DFT results

Q: What does transition-state theory on RPBE with PBEsol's prefactor give for one adsorbed Cu atom at a step along the close-packed direction of Cu(100) with an alternating Cu–W edge (remark: the same calculation in r2SCAN+rVV10 missed its lab check on barriers; the added element's arrangement is assumed; the prefactor is assumed, and may be tenfold off)?
A: The rate per path of descending the step by exchange (25 °C) is 1.1e+09 s⁻¹, the rate per path of descending the step by exchange (100 °C) is 5.7e+09 s⁻¹, the rate per path of descending the step by exchange (250 °C) is 3.6e+10 s⁻¹ and the rate per path of descending the step by exchange (400 °C) is 1e+11 s⁻¹.

Task: estimate the transition-state theory on r²SCAN+rVV10 with PBEsol's prefactor result for one adsorbed Rh atom at a B-type step (triangular microfacet) of Rh(111) with an alternating Rh–Ni step edge (remark: this method missed its lab check on barriers; functionals disagree on its spin; the slab's magnetism may be an artefact; the added element's arrangement is assumed; the prefactor is assumed, and may be tenfold off).
Answer: rate per path of descending the step by exchange (25 °C) 5.2e+10 s⁻¹ and rate per path of descending the step by exchange (100 °C) 1.1e+11 s⁻¹